First-principles data

crystal & case & method & remark & result \\
\hline
β-Si3N4(0001) with 6.0 NH2 and 6.0 NH per nm² & etch step (*N)GeF3 + HF(g) → *NH + GeF4(g) (HF breaking the last Ge-N back bond; once the site has reacted with 2 HF; Ge in place of the reacting Si atom; the site also has a dative bond to *NH; the site also has a dative bond to *NH2), 1.50 nm² cell & r2SCAN+rVV10 & not checked against measurements; other bonds change too; the reference surface relaxed to a lower form & ΔE_rxn with reactants and products at infinite separation 0.68 eV \\
bond-breaking step that turns adsorbed CHOH into adsorbed COH plus hydrogen adatom on Al/Ru-terminated RuAl(110) & - & optB88-vdW//rev-vdW-DF2 & not checked against measurements & reaction energy E_rxn, non-interacting separate adsorbates -0.61 eV \\
the reaction cyclo[CH2CH2CH2CH2CH]* → cyclo[CH2CH2CH2CHCH]* + H* on Rh(100) & - & RPBE//rev-vdW-DF2 & not checked against measurements & reaction energy E_rxn, non-interacting separate adsorbates -0.30 eV \\
surface reaction Ti(CH₂)Cl₃* → TiCl₃* + CH₂* on C54 TiSi₂(131) (Si/Ti termination, a < b < c setting) & - & RPBE//rev-vdW-DF2 & this method puts whole depositions too far uphill & reaction energy E_rxn, non-interacting separate adsorbates -0.88 eV \\
NH₃_ads + Cl_ads → NH₂_ads + HCl_ads on mixed Al/Cu-terminated θ-CuAl₂(101) & - & RPBE//rev-vdW-DF2 & not checked against measurements & reaction energy E_rxn, non-interacting separate adsorbates 1.18 eV \\
anatase TiO₂(001) surface hydroxylated with 4.7 singly coordinated (terminal) OH per nm² & reaction O-H* + Sn(NMe2)4 → O-Sn(NMe2)3* + HNMe2 (first ligand exchange), 1.28 nm² cell & rev-vdW-DF2//r2SCAN+rVV10 & not checked against measurements; other bonds change too & energy of the separated products relative to the separated reactants -1.57 eV; reaction energy from separated reactants to adsorbed products, before desorption -1.91 eV; ΔE_des of the gaseous product 0.34 eV \\
surface reaction CH₂CCH(CH₂)O* + O* ⟶ CH₂CH(O)CCH* + OH* on the Ir(100) slab & - & r2SCAN+rVV10//rev-vdW-DF2 & not checked against measurements & reaction energy E_rxn, non-interacting separate adsorbates -0.54 eV \\
glassy Ta₃N₅ & reaction Ta-N + HCl → Ta-Cl + H-N of one molecule with one Ta-N bond, at one 2.12 Å bond picked as typical, with the attacked Ta bonded to 6 N, and the leaving N to 4 Ta at angles of 88°, 99° and 171° to the bond & rev-vdW-DF2 on r2SCAN+rVV10 geometries & the same calculation in r2SCAN+rVV10 missed its lab check on reaction energies; a learned potential made the glass; other bonds change too; the search is unsure in glasses with a metal; the molecule splits at another bond first; the attacked bond doesn't fully break & ΔE_r with respect to the isolated gas molecule and the empty glass host (exothermic if < 0) 1.56 eV \\